First-principles data

- BaCo$_2$GeAs in I4mm, tetragonal: r2SCAN with spin–orbit coupling orbital moments (spins along [110], Co) 0.064 μB, orbital moments (spins along c, Co) 0.046 μB
- RhPd$_{15}$Cu$_4$ in P4/mmm, tetragonal: r²SCAN electrons per atom (filled shells, Rh 4d) 8.2, band centre from the Fermi level (filled shells, Rh 4d) -2.49 eV, electrons per atom (filled shells, Pd 4d) 9.3, band centre from the Fermi level (filled shells, Pd 4d) -2.71 eV, electrons per atom (filled shells, Cu 3d) 9.8, band centre from the Fermi level (filled shells, Cu 3d) -2.03 eV